Computed values

Task: estimate the r²SCAN+rVV10 result for Mo(111) [Im-3m] grown on YOF(0001) [R-3m].
Answer: shortest distance across 2.31 Å and interface dipole 1.05 eV

Q: What does r²SCAN+rVV10 give for Mg(10-11) [P63/mmc] grown on Mg3P2O8(011) [P21/c]?
A: The shortest distance across is 1.97 Å and the interface dipole is 0.19 eV.

Task: estimate the r²SCAN+rVV10 result for P42/mnm IrO2(110) on R-3m Sb2Te3(0001).
Answer: shortest distance across 2.04 Å and interface dipole 1.35 eV

Q: What does r²SCAN+rVV10 give for I4/mmm SrGa4(112) on Pnma MgB4(101)?
A: The shortest distance across is 2.16 Å and the interface dipole is 0.60 eV.